{"formula": "monoclinic Ba8PtAu2In", "sg": "P2/m", "xc": "r²SCAN", "saturation magnetic polarisation Js [T]": 0.009, "spin polarization ratio at the Fermi level [%]": 7}
{"formula": "B2 erbium antimonide", "xc": "r²SCAN+rVV10", "Er 5d projected DOS at the Fermi level (states/eV per Er atom)": 0.49, "Sb 5s projected DOS at the Fermi level (states/eV per Sb atom)": 0.011, "Sb 5p projected DOS at the Fermi level (states/eV per Sb atom)": 0.32}
{"formula": "tetragonal Ca2LaMg5", "sg": "I4/mmm", "xc": "r²SCAN", "mean Bader atomic volume of calcium [Å³]": 17.8, "mean Bader atomic volume of lanthanum [Å³]": 34.6, "mean Bader atomic volume of magnesium [Å³]": 32.2}
{"formula": "cubic SrZr3O4F6", "sg": "Fm-3m", "xc": "r²SCAN", "theoretical minimum direct band gap [eV]": 5.23}
{"formula": "orthorhombic CsGaGeSe3", "sg": "Cmcm", "xc": "r²SCAN+rVV10", "distance between the nearest gallium and selenium atoms [angstrom]": 2.37, "distance between the nearest germanium and selenium atoms [angstrom]": 2.79, "distance between the nearest cesium and selenium atoms [angstrom]": 3.63}
{"formula": "monoclinic Zr6C2NS3", "sg": "C2/m", "xc": "r²SCAN", "elastic stiffness C46 [GPa]": 29.4}
{"formula": "TiNi7", "sg": "P-6m2", "xc": "r²SCAN", "real part of the dielectric function at 633 nm": -2.9, "imaginary part of the dielectric function at 633 nm": 26}
{"formula": "monoclinic CeCoAl", "sg": "C2/m", "xc": "r²SCAN", "absorptive part of the interband relative permittivity at 0.5 eV": 36, "absorptive part of the interband relative permittivity at 0.75 eV": 33, "absorptive part of the interband relative permittivity at 1 eV": 33, "absorptive part of the interband relative permittivity at 1.25 eV": 28, "absorptive part of the interband relative permittivity at 1.5 eV": 24, "absorptive part of the interband relative permittivity at 2 eV": 21}
{"formula": "triclinic C13H12ClNO3S", "sg": "P-1", "xc": "r²SCAN+rVV10 shifted to the HSE06 gap", "direct absorption edge (α = 1 μm⁻¹) [eV]": 4.20, "theoretical blueshift of the absorption onset from the bandgap [eV]": 0.05, "direct absorption edge (α = 10 μm⁻¹) [eV]": 4.32, "α at 589 nm (direct transitions only) [per μm]": 0.00, "theoretical maximum power conversion efficiency of a 0.5 μm thick solar cell from direct absorption [%]": 0.0}
{"formula": "orthorhombic CoNi3As2", "sg": "Ibam", "xc": "r²SCAN", "per-atom electron population of the occupied As(4p) states": 3.8, "mean energy of the filled arsenic 4p states measured from the Fermi level [eV]": -5.41}
{"formula": "tetragonal YFeCoGe2", "sg": "I-4m2", "xc": "r²SCAN", "principal component of the electric field gradient at the yttrium site [×10²¹ V/m²]": -1.48, "electric field gradient asymmetry η at the yttrium nucleus": 0.00, "principal component of the electric field gradient at the iron site [×10²¹ V/m²]": -2.60, "electric field gradient asymmetry η at the iron nucleus": 0.00, "principal component of the electric field gradient at the cobalt site [×10²¹ V/m²]": 2.78, "electric field gradient asymmetry η at the cobalt nucleus": 0.00}
{"formula": "triclinic FrNp2O6", "sg": "P-1", "xc": "r²SCAN+U", "saturation magnetic polarisation Js [T]": 0.13}